At the HISS level, N_2O≡B in place of N_2O≡Si• near the interface of Si₂N₂O on Si(001) (3.4 Å into the amorphous Si2N2O from interface 2) (remark: one site in one model; shallow levels aren't counted) shows a charge state stable for all Fermi levels in the Si band gap of 0.00 e. At the HSE06 level, a Si dangling bond (backed by two O and one Si) with Al in place of the Si near the interface of SiO2 on Si(110) (1.4 Å into the amorphous SiO2 from interface 1) (remark: one site in one model; shallow levels aren't counted) shows a charge state stable for all Fermi levels in the Si band gap of 0.00 e.